SnS-type SnGeSSe monolayer in which Ge and Se sit on the upper side and Sn and S on the lower side, homogeneous ferroelectric switching, lattice constants fixed, s the path length over all atoms; r2SCAN+rVV10 (remark: not checked against measurements); polar displacement of the metals along the armchair axis at s = 0.17 Å 0.42 Å; polar displacement of the metals along the armchair axis at s = 0.41 Å 0.26 Å; polar displacement of the metals along the armchair axis at s = 0.63 Å 0.11 Å; polar displacement of the metals along the armchair axis at s = 0.81 Å 0.05 Å; polar displacement of the metals along the armchair axis at s = 1.01 Å -0.04 Å; polar displacement of the metals along the armchair axis at s = 1.21 Å -0.16 Å